Formula, Space group, System, Theory, Remark, Result
Hg5S2Se2Te, Imm2, +1.5% shear strain between [010] and [100], PET-OMat-S (machine-learned potential), -, E_strain 0.188 meV atom⁻¹; shear stress 0.127 GPa
NbHf4C5, R-3m, -, SevenNet-0 (machine-learned potential), without LO-TO splitting, ω_max(Γ) 650 cm-1
AlGaO3, R3c, ε_biax = +1.5% in the (10-10) plane, PBEsol, -, E_strain 5.068 meV atom⁻¹; mean in-plane stress σ∥ (positive = tensile) 6.163 GPa
CoNiSi4, R-3m, -0.75% uniaxial strain along [0001], PET-OMAD-S (machine-learned potential), -, average volume per atom 12.6 Å3/atom
SrSn3Te4, Pm-3m, -, SevenNet-0 (machine-learned potential), without LO-TO splitting, ω_max(Γ) 121 cm-1
NbTaK2O6, R3m, -, PBE0@PBE, -, calculated lowest direct bandgap 4.659 eV
iron diiodide, P-3m1, -, LDA, -, net magnetization 1.33 μ_B/atom
Al2CuAgS4, I-4, -, HSE03, -, calculated energy band gap 2.70 eV
BaPbHf2O6, P4/mmm, -, MACE-MPA-0 (machine-learned potential), -, bulk modulus B0 168 GPa
Sn2Ag3Ni3, P-4m2, -, PBEsol+SOC, -, D(E) averaged from about 0.2 eV below to about 0.2 eV above EF 0.548 states/eV per atom
PtCoFe2, R3m, -, EAM (force field), -, c44 42.18 GPa
MoWTaP3, Amm2, +1.2% [100] uniaxial strain, PBEsol, -, average volume per atom 14.7 Å3/atom
MgInGaO4, Imma, -, HSE06@PBE, -, calculated lowest direct bandgap 3.781 eV
ZrMoN2, P-3m1, +1.5% biaxial strain in the (0001) plane, PBEsol, doubtful, D(E) averaged from about 0.2 eV below to about 0.2 eV above EF 0.363 states/eV per atom
Sn3Ge3Si4, Imm2, -, LDA, -, ΘD (elastic) 348.6 K
Pb6SSe3Te2, Pm, -, PBEsol, doubtful, directionally averaged hole effective mass (harmonic mean) 0.101 m₀